ScGaAl2N4 (P-42m), -3% uniaxial strain along [001] | MACE-MPA-0 (machine-learned potential) | E(ε) − E(0): 4.860 meV atom⁻¹ | uniaxial tensile stress (negative in compression): -4.057 GPa
bronze-phase TiO₂, uniaxially strained by +0.5% along [010] | GFN1-xTB (tight binding) | E(ε) − E(0): 0.137 meV atom⁻¹ | uniaxial tensile stress (negative in compression): 0.821 GPa
Co₄Ni (Immm, #71), (100)-plane biaxial strain: +1.2% | MEAM (force field) | E(ε) − E(0): 3.379 meV atom⁻¹ | half-trace of the in-plane stress tensor (compression negative): 4.047 GPa
M-type LuTaO₄, (001)-plane biaxial strain: -2.4% | r2SCAN meta-GGA | E(ε) − E(0): 12.21 meV atom⁻¹ | half-trace of the in-plane stress tensor (compression negative): -7.151 GPa